Compound & Space group & Case & Functional & Result & experiment \\
\hline
Al$_2$AsGaP$_2$ & Imm2, No. 44 & - & PET-OMat-S (machine-learned potential) & formation energy per atom -0.51 eV/atom & - \\
pyrite-type N$_2$Si & - & +1.5% axial strain in the [110] direction & r2SCAN & mass per unit volume 4.207 g cm⁻³; nearest-neighbor distance averaged over all atoms 1.613 Å; shortest Si–neighbor distance in the first coordination shell 1.888 Å; distance from Si to its farthest first-shell neighbor 1.912 Å; strain averaged over the two transverse directions -0.148 % & - \\
cesium peroxide & Cmce, No. 64 & +0.75% axial strain in the [010] direction & PBEsol & softest optical mode frequency at q = 0 (negative if unstable) 35.56 1/cm; orientationally averaged electronic relative permittivity ε$_r$,∞ 3.386; polarization-averaged long-wavelength refractive index 1.840 & - \\
Cd$_3$PbS$_4$ & Cm, No. 8 & keeping the PbCd$_3$Se$_4$ lattice & r2SCANh & calculated VBM–CBM gap 1.88 eV & - \\
CdILiTe & R3m, No. 160 & - & PBEsol & formation energy per atom -0.82 eV/atom & - \\
Ga$_3$Pt$_2$Sr & P6/mmm, No. 191 & - & HSE06 & elastic modulus C$_{33}$ 217.7 GPa; elastic modulus C$_{44}$ 41.23 GPa; isotropic Poisson ratio (VRH) 0.335; polycrystalline longitudinal sound velocity 3.927 km/s; polycrystalline transverse sound velocity 1.954 km/s; Debye characteristic temperature from elastic data 245.4 K & - \\
sinoite (disilicon dinitride oxide) & - & -1.6% (100) biaxial strain & PBEsol & calculated E$_g$^dir 5.074 eV & - \\
HfNScZr$_2$ & P4/mmm, No. 123 & - & HSE06 & calculated VBM–CBM gap 0.00 eV & - \\
ZrTaC2 & P4mm & - & BEEF-vdW & volume per atom 12.1 Å³/atom & - \\
ILiMn$_2$O$_6$ & R3, No. 146 & - & HSE06 & calculated VBM–CBM gap 2.35 eV & - \\
wurtzite gallium nitride & P6$_3$mc, No. 186 & +1% (10$\bar{1}$0) biaxial strain & r2SCAN & E$_{strained}$ − E$_{unstrained}$ 2.839 meV/atom; average of the two in-plane principal stresses (tension taken as positive) 3.960 GPa & - \\
Ga$_3$La & Pmmn, No. 59 & - & LDA & DOS near E$_F$ (about ±0.2 eV) 0.281 states/eV per atom & - \\
LaH2Br & R-3m & - & M06 & calculated VBM–CBM gap 4.17 eV & - \\
Ge$_{2}$Te$_{2}$SSe & Cm & - & optB88-vdW & DOS near E$_F$ (about ±0.4 eV) 0.403 states/eV per atom & - \\
SrSiTeO6 & P-6c2 & - & HSE06 & calculated E$_g$^dir 5.578 eV & - \\
Be3CdS3Se & R3m & - & PET-MAD-S 1.6+D3(BJ) (machine-learned potential) & Hill shear modulus 40.78 GPa; VRH Young's modulus 104.3 GPa; elastic modulus C$_{11}$ 130.1 GPa; elastic modulus C$_{12}$ 41.64 GPa; elastic modulus C$_{13}$ 46.48 GPa; elastic modulus C$_{33}$ 189.9 GPa & - \\
CdS$_4$TeZn$_4$ & R3m, No. 160 & - & r2SCAN+rVV10 & hole effective mass m$_h$* harmonically averaged over directions 0.315 mₑ & - \\
MgS$_2$Se$_2$Sn$_3$ & R3m, No. 160 & - & PBEsol & DOS near E$_F$ (about ±0.2 eV) 0.037 states/eV per atom & - \\
As$_2$O$_2$Se & I4/mmm, No. 139 & - & SevenNet-0 (machine-learned potential) & formation energy per atom -0.51 eV/atom & - \\
PdTa2S4Se2 & C2/m & - & rVV10 & DOS near E$_F$ (about ±0.2 eV) 0.167 states/eV per atom; Hill shear modulus 21.65 GPa; VRH Young's modulus 55.91 GPa; isotropic Poisson ratio (VRH) 0.291 & - \\
La$_2$ScY & P4/mmm, No. 123 & - & PBEsol & mass per unit volume 5.513 g cm⁻³; nearest-neighbor distance averaged over all atoms 3.430 Å; a 5.709 Å; c-axis lattice parameter 3.805 Å; mean Sc-site bond distance (CN = 14) 3.657 Å & - \\
Cs$_2$F$_4$Sr & I4/mmm, No. 139 & +1% (001) biaxial strain & HSE06 & calculated VBM–CBM gap 7.55 eV & - \\
F$_6$NiPt & R$\bar{3}$, No. 148 & - & PBEsol+SOC & magnetization M 0.25 Bohr magnetons per atom & saturation moment per atom = 0.136 μB (LiSbF6 type, 4.2 K, magnetization vs 1/H) \\
B$_2$FeMn$_3$ & Fmm2, No. 42 & +2% (001) biaxial strain & HSE06 & calculated VBM–CBM gap 0.00 eV & - \\
B$_2$Fe$_3$Ni & Fmm2, No. 42 & - & HSE06 & magnetization M 1.38 Bohr magnetons per atom & - \\
L12 Ag$_3$Au & - & - & PBEsol & softest optical mode frequency at q = 0 (negative if unstable) 103.9 1/cm & - \\
GeRh$_4$SiTi$_2$ & Cmmm, No. 65 & +0.75% (001) biaxial strain & OFR2 & calculated VBM–CBM gap 0.00 eV & - \\
ordered Ge$_{0.5}$Sn$_{0.5}$ & Pmna, No. 53 & keeping the SiSn lattice & PBEsol & DOS near E$_F$ (about ±0.2 eV) 0.103 states/eV per atom & - \\
wurtzite BP & P63mc & - & MS2 & formation energy per atom -0.52 eV/atom & BP (phase not stated): formation enthalpy = -27.6 kcal/mol (298 K, crystalline, fluorine bomb calorimetry) \\
MgSb$_2$ & I4$_1$22, No. 98 & - & HSE12s & bulk modulus K 32 GPa & - \\
GaAlB2P4 & Amm2 & -1% biaxial strain in the (001) plane & vdW-DF2 & softest optical mode frequency at q = 0 (negative if unstable) 112.1 1/cm & - \\
Co$_3$Ga$_2$Ge & Cmmm, No. 65 & +1.2% [100]/[001] shear strain & PBEsol & calculated VBM–CBM gap 0.00 eV & - \\